Formula & Space group & System & experimental value & Theory & Remark & Computed band gap [eV] \\
\hline
wurtz-stannite Ag$_{2}$GeHgS$_{4}$ & #31 & - & - & GGA-PBEsol & - & 0.19 \\
CuGaSnSe4 & I-4 & +1% biaxial strain in the (001) plane & unstrained CuGaSnSe4 (tetragonal): band gap = 1.42 eV & GGA-PBEsol & - & 0.37 \\
C$_{7}$H$_{6}$Bi$_{2}$ & #4 & - & - & GW (G0W0@PBEsol) & - & 2.39 \\
CoNiPtRu$_{3}$ & #99 & on the lattice of Fe3CoPtNi & - & AM05 & - & 0.00 \\
In$_{2}$SSe & #8 & - & - & HSE06+D3 & doubtful: it relaxed to a cell whose proportions differ from the given one's by over 8% & 2.30 \\
Ag$_{5}$Pd$_{4}$ & #12 & - & - & HSEsol & - & 0.00 \\
Li$_{7}$Mn$_{5}$O$_{12}$ & #10 & -3% biaxial strain in the (100) plane & - & optB86b-vdW & - & 0.00 \\
NiLi6 & R-3m & - & - & SCAN+rVV10 & - & 0.00 \\
1:2 ordered perovskite Ba$_{3}$CoNb$_{2}$O$_{9}$ & - & +4.5% shear strain between [0001] and [11-20] & - & GGA-PBEsol & - & 0.00 \\
AgCa$_{2}$CuLa$_{2}$O$_{8}$ & #38 & - & - & BEEF-vdW & - & 0.00 \\
Li$_{14}$N$_{6}$O$_{3}$P$_{2}$ & #147 & +1.2% biaxial strain in the (0001) plane & - & WC & - & 3.70 \\
O$_{4}$SnZr & #47 & - & - & AM05 & - & 1.73 \\